Calculated properties

Q: What does r2SCAN on HSE06 geometries give for the Hf_{La}-Sr_{La} associate in hexagonal La₂O₃ (charge +1, spin 1/2, about C1 symmetry, nucleus: La with 8 O at 2.34 to 2.86 Å, 2.81 Å from the atom with the most spin) (remark: a lower, rearranged state exists; the isotropic part lacks core polarization)?
A: The isotropic part of the ¹³⁹La hyperfine tensor is -15.0 MHz and the ¹³⁹La dipolar hyperfine term A_dip (A∥ = A_iso + 2A_dip) is -1.23 MHz.